DFT results

GeS₂ (amorphous), reaction S-S + H2 → S-H + H-S of one molecule with one S-S bond, at one 2.06 Å bond picked for a low transition state, for a low product and as typical, with the attacked S bonded to 1 S and 1 Ge, and the leaving S to 1 S and 1 Ge at an angle of 101° to the bond, at the transition state / r2SCAN+rVV10 (remark: a learned potential made the glass; other bonds change too) / Bader charge of the attacked S -0.22 e / Bader charge of the leaving S -0.69 e / Bader charge of the molecule's attacking H -0.14 e / Bader charge of the transferred H 0.16 e